Calculated properties

Al$_4$Nb$_7$TiC$_4$ (P3m1, #156) was studied in r2SCAN+D3(BJ)-ATM+SOC, where its DOS near E$_F$ (about ±0.4 eV) equals 0.351 states/eV per atom. The neutral La$_\text{i}$ defect in Zn$_4$Pt$_4$La$_3$ (C2/m, #12) (33 atoms per supercell) was studied in HSE06, where its DOS near E$_F$ (about ±0.4 eV) equals 0.447 states/eV per atom. Within v2-sregTM, Al$_5$Co$_2$RhRu$_2$ (Pm, #6) is found to have a DOS near E$_F$ (about ±0.4 eV) of 0.437 states/eV per atom. Within N12, the In$_\text{Ge}$ defect in Co$_2$MnGe (Fm$\bar{3}$m, #225) (on 1 of 8 sublattice sites) is found to have a DOS near E$_F$ (about ±0.4 eV) of 0.432 states/eV per atom, a spin polarisation of the electronic states near the Fermi level of 59.96 %, a net spin magnetic moment per cell of 39.01 μ_B and a highest spin moment of any atom of 3.009 μ_B. The neutral V$_\text{O}$ defect in Cu$_3$CaO$_4$ (Pm$\bar{3}$n, #223) (32 atoms per supercell) was studied in r2SCAN+rVV10, where its DOS near E$_F$ (about ±0.4 eV) equals 0.376 states/eV per atom. BiPd$_{14}$Zr (P4/mmm, #123) was studied in v2-sregTM, where its DOS near E$_F$ (about ±0.4 eV) equals 1.001 states/eV per atom. Within r2SCAN, the Mo$_\text{Nb}$ defect in NbAsTe (C2/m, #12) (on 1 of 10 sublattice sites) is found to have a DOS near E$_F$ (about ±0.4 eV) of 0.601 states/eV per atom. A neutral Te vacancy (site 2 of 2) in In4BiTe3 (I4/mmm) (32-atom cell) was studied in r2SCAN+SOC, where its DOS near E$_F$ (about ±0.4 eV) equals 0.365 states/eV per atom. The neutral V$_\text{Si}$ defect (next to 2 Hf, 4 Pt and 2 Si) in Pt$_4$MoHfSi$_6$ (Pm, #6) (24 atoms per supercell) was studied in HSE06, where its DOS near E$_F$ (about ±0.4 eV) equals 0.216 states/eV per atom. The neutral Mg$_\text{As}$ defect (6-fold site) in Ru$_6$MgAs$_4$ (P$\bar{6}$m2, #187) (33 atoms per supercell) was studied in r2SCAN, where its DOS near E$_F$ (about ±0.4 eV) equals 0.730 states/eV per atom. The neutral O$_\text{i}$ defect in Zn$_{10}$Cu$_2$La (P$\bar{1}$, #2) (26 atoms per supercell) was studied in r2SCAN, where its DOS near E$_F$ (about ±0.4 eV) equals 0.307 states/eV per atom. Within LDA, Ag$_2$PtY$_3$ (P4/mmm, #123) is found to have a DOS near E$_F$ (about ±0.4 eV) of 0.738 states/eV per atom. Within vdW-DF3-opt2, ZnPd$_4$Sr$_2$Si$_3$ (P$\bar{4}$m2, #115) is found to have a DOS near E$_F$ (about ±0.4 eV) of 0.516 states/eV per atom. The Au$_\text{Ag}$ defect in Al$_9$Ag$_2$Ti (P4/mmm, #123) (on 1 of 8 sublattice sites) was studied in PBEsol, where its DOS near E$_F$ (about ±0.4 eV) equals 0.408 states/eV per atom. The Ni$_\text{Cu}$ defect (next to 6 Cu and 6 Ti) in Al$_2$CuTi (R$\bar{3}$m, #166) (on 1 of 8 sublattice sites) was studied in HISS (remark: doubtful: the average over energy may be far from the value at the Fermi level itself, and can even change the other way), where its DOS near E$_F$ (about ±0.4 eV) equals 0.531 states/eV per atom. The Cu$_\text{Nb}$ defect in rocksalt NbC (Fm$\bar{3}$m, #225) (on 1 of 16 sublattice sites) was studied in r2SCAN+SOC, where its DOS near E$_F$ (about ±0.4 eV) equals 0.392 states/eV per atom. A neutral Nb vacancy in Ta5NbC6 (P-3m1) (48-atom cell) was studied in r2SCAN+SOC, where its DOS near E$_F$ (about ±0.4 eV) equals 0.289 states/eV per atom. The neutral V$_\text{C}$ defect (site 3 of 8) in TaSiC$_2$ (R3m, #160) (48 atoms per supercell) was studied in PBEsol, where its DOS near E$_F$ (about ±0.4 eV) equals 0.319 states/eV per atom. The neutral V$_\text{Cu}$ defect (4-fold site) in Ga$_4$Cu$_3$La$_2$Ge (P$\bar{4}$m2, #115) (40 atoms per supercell) was studied in LDA, where its DOS near E$_F$ (about ±0.4 eV) equals 0.409 states/eV per atom. The neutral Al$_\text{Fe}$ defect in Al$_8$Fe$_4$Lu (I4/mmm, #139) (26 atoms per supercell) was studied in vdW-DF-C09, where its DOS near E$_F$ (about ±0.4 eV) equals 0.542 states/eV per atom, its spin polarisation of the electronic states near the Fermi level equals -18.79 %, its net spin magnetic moment per cell equals 7.789 μ_B and its highest spin moment of any atom equals 1.493 μ_B. The Ni$_\text{Fe}$ defect in orthorhombic FeB$_4$ (on 1 of 8 sublattice sites) was studied in rev-vdW-DF2, where its DOS near E$_F$ (about ±0.4 eV) equals 0.358 states/eV per atom. Within r2SCAN, the neutral V$_\text{Ni}$ defect (site 4 of 4) in Ga$_2$Ni$_9$As (P4/mmm, #123) (48 atoms per supercell) is found to have a DOS near E$_F$ (about ±0.4 eV) of 0.646 states/eV per atom, a spin polarisation of the electronic states near the Fermi level of -30.59 %, a net spin magnetic moment per cell of 6.83 μ_B and a highest spin moment of any atom of 0.403 μ_B. The neutral V$_\text{Zr}$ defect in rocksalt ZrN (32 atoms per supercell) was studied in PBEsol, where its DOS near E$_F$ (about ±0.4 eV) equals 0.318 states/eV per atom. Within r2SCAN+D3(BJ), Na substituting for Si in TaSi2 (P3112) (1 in 18) is found to have a DOS near E$_F$ (about ±0.4 eV) of 0.274 states/eV per atom. The Mg$_\text{Bi}$ defect (12-fold site) in Bi$_5$Sn$_2$In$_5$ (C2/m, #12) (on 1 of 15 sublattice sites) was studied in BEEF-vdW, where its DOS near E$_F$ (about ±0.4 eV) equals 0.511 states/eV per atom. A neutral Ca interstitial in Ca6Mg2N (Fm-3m) (36-atom cell) was studied in r2SCAN, where its DOS near E$_F$ (about ±0.4 eV) equals 0.729 states/eV per atom. Within BLYP, the (110) surface plane of IrTi$_3$O (Cmcm, #63) (thickness t = 11.4 Å) is found to have a DOS near E$_F$ (about ±0.4 eV) of 0.898 states/eV per atom. The neutral Ti$_\text{Al}$ defect (next to 8 Al and 4 Nb) in Al$_{10}$Nb$_3$Ti$_3$ (Cmmm, #65) (32 atoms per supercell) was studied in r2SCAN, where its DOS near E$_F$ (about ±0.4 eV) equals 0.535 states/eV per atom. Within PBEsol, P substituting for Se (site 3 of 3) in Y6AuSe5 (C2/m) (20% P) is found to have a DOS near E$_F$ (about ±0.4 eV) of 0.408 states/eV per atom. Within r2SCAN, the neutral Sc$_\text{i}$ defect in Sc$_8$Se (P$\bar{6}$2m, #189) (27 atoms per supercell) is found to have a DOS near E$_F$ (about ±0.4 eV) of 1.109 states/eV per atom. Within optPBE-vdW, the neutral V$_\text{Sc}$ defect (next to 12 Cu, 1 Pd and 3 Sc) in Cu$_8$PdSc$_3$ (P3m1, #156) (36 atoms per supercell) is found to have a DOS near E$_F$ (about ±0.4 eV) of 0.628 states/eV per atom. A neutral Pt vacancy (site 2 of 5) in Y2Pt8P (Cm) (33-atom cell) was studied in HISS, where its DOS near E$_F$ (about ±0.4 eV) equals 0.346 states/eV per atom.